First-principles data

conversion of C₆H₆* and O* to OH* and cyclic CCHCHCHCHCH* on molybdenum (111)
functional: rev-vdW-DF2
remark: this method missed its lab check
activation energy E_a (reference: reactants adsorbed separately): 1.23 eV

CHCCHCHCHCHO* + O* → CHCCHCCHCHO* + OH* step on the (0001) surface of Ru
functional: RPBE//rev-vdW-DF2
activation energy E_a (reference: reactants adsorbed separately): 1.56 eV